Calculated properties

| Compound | Space group | Method | Remark | Ratio of bulk to shear moduli (K/G) | vl [km/s] | S-wave velocity VS [km/s] | Average sound velocity [km/s] | θD [K] | Minimum lattice contribution to the thermal conductivity [W/m·K] |
|---|---|---|---|---|---|---|---|---|---|
| NbWSi4 | C2/m | DFT-r2SCAN | metallic, and in good metals electrons carry most of the heat | 1.21 | 7.48 | 4.69 | 5.16 | 638 | 1.6 |
| C32H28Co3N6O10 | P-1 | r²SCAN+rVV10 | - | 3.25 | 4.28 | 2.00 | 2.25 | 314 | 1.0 |
| CaZn4Ge2 | P2/m | DFT-r2SCAN | metallic, and in good metals electrons carry most of the heat | 2.42 | 4.32 | 2.23 | 2.50 | 285 | 0.72 |
| Ta3Nb2W4 | C2/m | DFT-r2SCAN | metallic, and in good metals electrons carry most of the heat | 3.32 | 4.61 | 2.13 | 2.40 | 279 | 0.75 |